First-principles data

CaGe2O5 [P-1], Na substituting for Ge (site 1 of 3), 1 in 8
functional: PET-OMat-S (machine-learned potential)
ΔE_sub: 6.04 eV